gaseous SnMe3(OSiMe3)⁺, doublet, cation of: trimethyl(trimethylsiloxo)tin / ωB97X-D3(BJ) / shortest center-to-ligand Sn-C distance 2.104 Å / longest Sn–C distance from the central atom to a ligand 2.117 Å / tin–oxygen distance 2.062 Å / smallest angle between two Sn–C bonds at the same Sn atom 115 deg / largest C–Sn–C bond angle 118 deg / C–Sn–O valence angle 101 deg
gaseous SnMe3(CH2tBu) / PBE0-D3(BJ) / shortest center-to-ligand Sn-C distance 2.151 Å / longest Sn–C distance from central atom to ligand 2.166 Å / intrinsic atomic orbital charge on the central Sn 1.15 e / q_Bader(Sn), central atom 1.59 e
gaseous SnCp⁻, triplet, rearranged, anion of: (cyclopentadienyl)tin / ωB97X-D3(BJ) / closest Sn-C distance 2.443 Å
gaseous SnCpCl3⁺, doublet, cation of: trichloro(cyclopentadienyl)tin / ωB97X-D3(BJ) / shortest center-to-ligand Sn-C distance 2.227 Å / longest Sn–C distance from the central atom to a ligand 3.775 Å / tin–chlorine distance (centre to ligand) 2.267 Å / smallest angle between two Sn–Cl bonds at the same Sn atom 113 deg / largest Cl–Sn–Cl bond angle 114 deg / smallest Cl–Sn–Cp bond angle 81 deg
gaseous SnMe3(SiH3)⁻, doublet, anion of: trimethyl(silyl)tin / ωB97X-D3(BJ) (remark: the ion is at best metastable) / shortest center-to-ligand Sn-C distance 2.187 Å / longest Sn–C distance from the central atom to a ligand 2.247 Å / tin–silicon distance 2.748 Å / smallest angle between two Sn–C bonds at the same Sn atom 97 deg / largest C–Sn–C bond angle 100 deg / smallest C–Sn–Si bond angle 100 deg
gaseous SnMe2(tBu), name: (tert-butyl)dimethyltin / ωB97X-D3(BJ) / shortest center-to-ligand Sn-C distance 2.157 Å / longest Sn–C distance from the central atom to a ligand 2.191 Å / carbon–tin–carbon angle 107 deg
gaseous SnMe(CF3), name: methyl(trifluoromethyl)tin / ωB97X-D3(BJ) / shortest center-to-ligand Sn-C distance 2.161 Å / longest Sn–C distance from the central atom to a ligand 2.257 Å / carbon–tin–carbon angle 90 deg
gaseous Sn(vinyl)4⁻, doublet, anion of: tetravinyltin / ωB97X-D3(BJ) (remark: the ion is at best metastable) / shortest center-to-ligand Sn-C distance 2.169 Å / longest Sn–C distance from the central atom to a ligand 2.247 Å / smallest angle between two Sn–C bonds at the same Sn atom 96 deg / largest C–Sn–C bond angle 161 deg